Simulation summary

LC-ωPBE run on Si(110)/SiO₂ interface, Si dangling bond (backed by three Si, a centre of the Pb family) near the interface, 0.9 Å into the Si from interface 1, total charge 0, reaction: Si• + NH3 → Si-NH2 + H (remark: one path at one site in one model; the released atom ends up bonded, not free; an end point may not be fully relaxed; more than one step, with one saddle converged; the path dips below its start; not checked against measurements) finished: forward barrier = 0.92 eV
HSE06 hybrid DFT run on an O vacancy near the interface of amorphous Al2O3 on amorphous InGa3Zn2O8, 5.1 Å into the amorphous Al2O3 from interface 2, total charge +1, reaction: H in the O vacancy → the vacancy + H on a nearby anion (remark: one path at one site in one model; not checked against measurements) finished: forward barrier = 1.90 eV
HSE06 hybrid DFT run on ordinary oxygen site in the vicinity of the interface of amorphous HfO₂ on amorphous In₂O₃, 4.2 Å into the amorphous In2O3 from interface 2, total charge +1, reaction: O-H → H on another O, sought towards the channel's middle (remark: one path at one site in one model; an end point may not be fully relaxed; may include a change elsewhere in the stack; the reactants have a lower arrangement; not checked against measurements) finished: forward barrier = 0.43 eV, reaction energy (final less initial state) = -0.07 eV
HISS run on near-interfacial dangling bond on a C atom that replaces a top-layer Si and bonds to three other C atoms in SiO₂-covered polar-face 4H-SiC (model 4), 0.9 Å into the 4H-SiC from interface 1, the Si face, (0001), of 4H-SiC against SiO2, total charge 0, reaction: C• + H2 → C-H + H (remark: one path at one site in one model; the same calculation in HSE06 missed its lab check) finished: forward barrier = 0.62 eV, reverse barrier = 0.28 eV, reaction energy (final less initial state) = 0.34 eV
HISS run on normally coordinated O atom near the a-Al₂O₃/bixbyite In₂O₃(001) interface, 3.0 Å into the amorphous Al2O3 from interface 1, total charge +1, reaction: O-H → H on another O, sought towards the channel's middle (remark: one path at one site in one model; not checked against measurements) finished: forward barrier = 0.25 eV, reverse barrier = 0.72 eV, reaction energy (final less initial state) = -0.47 eV
LC-ωPBE run on near-interface V_O, monoclinic HfO₂(001) on amorphous SiO₂, 2.2 Å into the amorphous SiO2 from interface 1, total charge 0, reaction: among the atoms of Si-Si + a free H atom, a step that breaks Si-Si and Si-O and forms Si-H (remark: one path at one site in one model; a more direct path may be much lower; not checked against measurements) finished: forward barrier = 0.10 eV, reverse barrier = 1.27 eV
HSE06 hybrid DFT run on O-vacancy defect near the interface of an amorphous ZrO₂ film on amorphous SiO₂, 2.0 Å into the amorphous ZrO2 from interface 1, total charge +1, reaction: H in the O vacancy → the vacancy + H on a nearby anion (remark: one path at one site in one model; not checked against measurements) finished: forward barrier = 2.77 eV
HISS run on a regular Zn-O bond near the interface of amorphous HfO2 on amorphous InGaZn4O7, 0.2 Å into the amorphous HfO2 from interface 1, total charge 0, reaction: among the atoms of Zn-O + HF, a step that breaks Zn-O, Zn-O, Hf-O, Hf-F, Hf-O, Hf-O, Hf-F, Hf-O and O-H and forms Ga-O, Hf-O, Hf-O, Hf-O, Hf-F, Hf-F and O-H (remark: one path at one site in one model; a more direct path may be much lower; not checked against measurements) finished: forward barrier = 1.61 eV, reverse barrier = 1.35 eV
RPBE run on vacant O site near the amorphous SiO₂/monolayer MoS₂ interface, 2.5 Å into the amorphous SiO2 from interface 1, total charge 0, reaction: Si-Si + H2 → Si-H + H-Si (remark: one path at one site in one model; not checked against measurements) finished: forward barrier = 2.11 eV, reverse barrier = 3.33 eV, reaction energy (final less initial state) = -1.22 eV
HISS run on near-interface Ge dangling bond with three Ge back-bonds at GeO₂/Ge(001), 1.5 Å into the Ge from interface 2, total charge 0, reaction: Ge-H → bare Ge + H in a nearby bond (remark: one path at one site in one model; not checked against measurements) finished: forward barrier = 2.30 eV, reverse barrier = 0.74 eV, reaction energy (final less initial state) = 1.57 eV
RPBE run on O vacancy in the vicinity of the a-InGaZnO₄/a-SiO₂ interface (model no. 2), 1.8 Å into the amorphous SiO2 from interface 1, total charge 0, reaction: Si-Si + NH3 → Si-NH2 + H-Si (remark: one path at one site in one model; may include a change elsewhere in the stack; more than one step, with one saddle converged; not checked against measurements) finished: forward barrier = 0.48 eV, reverse barrier = 1.68 eV
HSE06 hybrid DFT run on O-vacancy defect near the interface of an amorphous La₂O₃ film on amorphous SiO₂, 1.8 Å into the amorphous La2O3 from interface 1, total charge 0, reaction: the O vacancy + H2 → 2 H on its cations (remark: one path at one site in one model; a lower spin state wasn't relaxed; not checked against measurements) finished: forward barrier = 0.25 eV